Simulation summary

compound, symmetry, system, functional, calculated minimum direct band gap [eV]
ScInAlN3, P3m1, -, WC, 2.215
Al1 In1 Mg1 O4, Imma, +2% uniaxial strain along [001], BLYP, 2.377